Computed values

Crystal, Space group, Theory, Result, lab value
KMgH3, Pm-3m, HSE06, calculated Eg (direct) 5.88 eV, -
Mg3Cs2Te4, Ibam, HSE06, calculated Eg (direct) 3.40 eV, -
PbAg2GeS4, Ama2, HSE06, calculated Eg (direct) 2.34 eV, band gap 1.68 eV (orthorhombic)
BaCaSn2O6, P4/mmm, HSE06, calculated Eg (direct) 3.75 eV, -
lithium hexahydridoplatinate(IV), Fm-3m, HSE06, calculated Eg (direct) 5.63 eV, -
Co2Na4Cs2O5, P4_2/mnm, HSE06, calculated Eg (direct) 3.54 eV, -
LiCr3O13P3, P2_1/m, HSE06, calculated Eg (direct) 1.62 eV; density 3.33 g/cm3; formation energy with respect to competing phases 44 meV per atom, -
Ti2Cr2LaCa3O12, Pm, HSE06, calculated Eg (direct) 0.64 eV, -